First-principles data

* MgCd3Sn2O6 in P3m1: SevenNet-l3i5 (machine-learned potential) minimum optical phonon frequency ω_min at the Γ point (imaginary modes negative) -26.36 1/cm
* FeIr₃PtNi₃ in P4̄m2, #115: PET-OMat-S (machine-learned potential) minimum optical phonon frequency ω_min at the Γ point (imaginary modes negative) 97.01 1/cm
* γ-TiAl, ε_[100] = +2%, uniaxial: EAM (force field) minimum optical phonon frequency ω_min at the Γ point (imaginary modes negative) 271.3 1/cm
* Sn₃SiC₄ in P4̄3m, #215, biaxial ε_∥ = +0.8%, (001) plane: DFT-LDA minimum optical phonon frequency ω_min at the Γ point (imaginary modes negative) 141.7 1/cm, mean electronic dielectric constant ε_∞ 9.081, static refractive index n(0) averaged over directions 3.014
* ZrSiS in P4/nmm, #129, biaxial ε_∥ = -0.5%, (001) plane: MACE-MPA-0 (machine-learned potential) minimum optical phonon frequency ω_min at the Γ point (imaginary modes negative) 142.6 1/cm
* chalcopyrite CuGaSe₂ in I4̄2d, #122, under an applied pressure of 1 GPa: DFT (PBE) minimum optical phonon frequency ω_min at the Γ point (imaginary modes negative) 61.05 1/cm
* Al₄Te₂SeS in P3m1, #156: MACE-MPA-0+D3(BJ) (machine-learned potential) minimum optical phonon frequency ω_min at the Γ point (imaginary modes negative) 28.89 1/cm
* Co4SiGe3 in R3: SevenNet-l3i5 (machine-learned potential) minimum optical phonon frequency ω_min at the Γ point (imaginary modes negative) 128.3 1/cm